LiN [No. 71]
functional: r²SCAN
volume per atom: 8.9 A^3/atom

NaInS2 [R-3m], temperature: 300, mass of: Na, mass: 7.0
functional: Boltzmann equation in r2SCAN, with Na's mass set to 7
relative coherence contribution to the lattice thermal conductivity at 300 K (BTE, r2SCAN, one element's mass changed): 7.22 %
r2SCAN BTE 4ph share of heat-carrying phonon scattering at T = 300 K with mass substitution on one element: 6.7 %
phonon mean free path at 50% cumulative lattice thermal conductivity at 300 K (BTE, r2SCAN, one element's mass changed): 10.4 nm
κ<sub>L</sub> along a at 300 K (BTE, r2SCAN, one element's mass modified): 3.73 W/(m·K)
phonon thermal conductivity along the b axis at T = 300 K from r²SCAN Boltzmann transport calculations with the mass of one atomic species modified: 3.73 W/(m·K)
κ<sub>L</sub> along c at 300 K (r2SCAN BTE, mass of one atomic species changed): 1.95 W/(m·K)

CMgN<sub>2</sub> [No. 166]
functional: phonons at Γ and the response to a field (r2SCAN+rVV10)
static dielectric constant used in AMSET: 7.9
polar phonon effective energy ħω_eff: 65 meV

PRhTa [No. 62]
functional: GGA-PBEsol
volume per atom: 13.9 A^3/atom

CaPb<sub>3</sub>Te<sub>4</sub> [No. 65]
functional: derived from AMSET without the carriers' screening of phonons (r2SCAN's bands fitted to HSE06's, with spin-orbit coupling), and from the phonons' Boltzmann equation (r2SCAN+rVV10)
p-type zT_max at 600 K with κ<sub>lat</sub> extrapolated from 300 K: 0.408

NaTa3N5 [Cmcm], (010) surface
functional: r²SCAN
surface energy per unit area: 1.04 J/m2

Ca<sub>2</sub>Ga<sub>3</sub>Ge [No. 156]
functional: r²SCAN
magnetic moment per atom: 0.00 μB/atom

CHf<sub>4</sub>O (0001) [No. 166]
functional: r2SCAN+rVV10
electron work function: 4.15 eV

TiMn [Pm-3m], no spin
functional: r²SCAN
D<sub>calc</sub>: 6.58 g/cc
atomisation energy per atom: 3.99 eV/atom
density of states at the Fermi energy: 0.957 per eV per atom

Se<sub>2</sub>Sn [No. 166]
functional: r2SCAN+rVV10
K<sub>0</sub>: 31 GPa

I<sub>3</sub>TeTl [No. 14]
functional: HSE
computed band gap E<sub>g</sub>: 1.59 eV

CuNiS<sub>2</sub> [No. 36]
functional: r²SCAN
TD-DFT optical penetration depth δ<sub>p</sub> at λ = 30.4 nm: 40.0 nm
TD-DFT optical penetration depth δ<sub>p</sub> at λ = 58.4 nm: 10.8 nm
TD-DFT reflectivity R at λ = 30.4 nm: 0.35 %
TD-DFT reflectivity R at λ = 58.4 nm: 14.0 %